First-principles data

formula; space group; case; method; remark; E_f [eV/atom]; lab value
BaSeP2O8; C2/m; -; r2SCAN; -; -2.2; -
orthorhombic BaSrCu3O5; Amm2, #38; -; LDA; doubtful: it includes the strain energy of another functional's geometry; -1.8; -
trigonal Ta2W4CN5; P3m1, #156; -; PBEsol; -; -0.6; -
La2Cu8AlIn; Immm; -; BEEF-vdW; doubtful: it includes the strain energy of another functional's geometry; -0.2; -
monoclinic ordered Hf1.5Zr0.5Ni3; Cm, #8; -; PET-OMat-S (machine-learned potential); -; -0.4; -
Hf2Ti2N; Cmmm; -; r2SCAN-L; doubtful: it includes the strain energy of another functional's geometry; -0.8; -
triclinic PdPt3Te7Se; P1, #1; -; MACE-MPA-0 (machine-learned potential); -; -0.3; -
ordered NbPtSe0.5S1.5Te2; -; isolated sheet; WC; doubtful: it includes the strain energy of another functional's geometry; -0.5; -
tetragonal NaPoSe2; I4_1/amd, #141; -; PET-MAD-S 1.6 (machine-learned potential); -; -0.6; -
trigonal CaSn2Te3; P-3m1, #164; -; HSE06; -; -0.8; -
monoclinic Zn2CdIn3P3Se3; Cm, #8; -; PBEsol; -; -0.4; -
trigonal RbLiSnBr6; P312, #149; -; HSE06; -; -1.3; -
orthorhombic ZrVMoGe2; Pmc2_1, #26; -; r2SCAN; -; -0.4; -
Ta8Rh; I4/mmm; -; HSE06; -; -0.2; -
monoclinic TaAu5; C2/m, #12; -; vdW-DF3-opt1; doubtful: it includes the strain energy of another functional's geometry; 0.0; -
rhombohedral Ba3SrPd2Au; R3m, #160; -; PET-OMAD-S (machine-learned potential); -; -0.4; -
monoclinic Sc6InGaAl4N12; Cm, #8; -; r2SCAN; -; -1.5; -
tetragonal SrCoZnP; P4/nmm, #129; -; PBEsol; -; -0.6; -
cubic CaTl3; Pm-3m, #221; -; mBEEF; doubtful: it includes the strain energy of another functional's geometry; -0.3; -
monoclinic LuScMnFe3C4; C2, #5; -; MACE-MPA-0 (machine-learned potential); -; -0.3; -
orthorhombic BaCaZnAs2; Cmc2_1, #36; -; PBEsol; -; -1.0; -
monoclinic ordered FrZn0.5Cd0.5Sb0.5As0.5; Cm, #8; -; HSE06; -; -0.4; -
orthorhombic ordered Cd0.2Hg0.8S0.2Se0.8; Imm2, #44; -; LDA; doubtful: it includes the strain energy of another functional's geometry; -0.3; -
rhombohedral Pb3CdTe4; R-3m, #166; -; PBEsol; -; -0.3; -
orthorhombic Fe2CoPtB2; Fmm2, #42; -; PBEsol; -; -0.2; -
cubic Ni2B (dinickel boride); Fm-3m, #225; -; LDA; doubtful: it includes the strain energy of another functional's geometry; -0.3; Ni2B (tetragonal, I4/mcm): formation enthalpy -63.8 kJ/mol (298 K)
orthorhombic AgInBi; Immm, #71; -; SOGGA; doubtful: it includes the strain energy of another functional's geometry; 0.0; -
monoclinic ordered Hg0.75Cd0.25Se0.125S0.375Te0.5; Pm, #6; -; PET-OMat-S (machine-learned potential); -; -0.2; -
cubic TaAlCo4; F-43m, #216; -; HSE06; doubtful: it includes the strain energy of another functional's geometry; 0.2; -
orthorhombic Rb2SSe2; Cmc2_1, #36; -; PET-OMat-S (machine-learned potential); -; -0.8; -
RuNbO4; P-421m; -; PBEsol; -; -2.0; -
monoclinic ordered PbS0.25Te0.75; C2/m, #12; -; r2SCAN; -; -0.5; -